When a free-standing (001) film of 6 cation layers cut from tetragonal (P42/nmc) HfO2 (indexed on a 3.6 × 3.6 × 5.2 Å cell, with 1 × (O replaced by 2 F) on each face per 25 Å² cell) is calculated with r2SCAN+rVV10 (remark: not checked against measurements; the film left that phase as it relaxed, and what it became depends on the search), the surface excess stress per side of the slab, parallel to the 5.04 Å cell axis (negative if compressive) is 0.11 N/m, the excess in-plane normal force per unit width per face perpendicular to the 5.04 Å cell edge (positive in tension) is 1.72 N/m and the magnitude of the excess shear stress per face along the 5.04 Å cell edge is 1.93 N/m.
We ran r2SCAN-D4//ωB97X-D3(BJ) on the reaction IrOI2(g) + e⁻ → IrOI⁺(g) + I(g) + 2e⁻ (remark: not checked against measurements; includes a large, rough spin-orbit shift; a ground state's spin is unsure) and found that its minimum energy thermochemically required for the reaction at 0 K is 11.58 eV.
We ran B2GP-PLYP-D3(BJ)//ωB97X-D3(BJ) on the reaction RhOF(g) + e⁻ → RhO⁺(g) + F(g) + 2e⁻ (remark: not checked against measurements) and found that its minimum energy thermochemically required for the reaction at 0 K is 12.66 eV.
We ran r2SCAN+rVV10 on AlN(0001) with a mixed termination of 75% Al–NH2 and 25% Al–NH3, after Br replaces 3.0 × 10¹⁴ NH2 per cm² (in-plane supercell area: 1.00 nm2) (remark: a rebuilt layer, which a real surface needn't reach; from a provisional projection; the polar slab has an unscreened field) and found that its pre-modification mean ICOHP of the back bonds to N that survive, at surface Al that becomes bonded to 1 added Br is -5.72 eV and its post-modification mean ICOHP of surviving back bonds to N at surface Al bonded to 1 added Br is -5.73 eV.